Task: estimate the HSE06+D3(BJ)//r2SCAN+rVV10 result for Ta_2 on single-layer MoSe$_2$ (unreacted with the surface) (remark: the same calculation in r2SCAN+rVV10 missed its lab check; rests on an intact structure that is metastable against reacting with the surface; the flat form isn't level).
Answer: energy of the non-flat (heaped or upright) geometry referenced to the flat-lying geometry 1.29 eV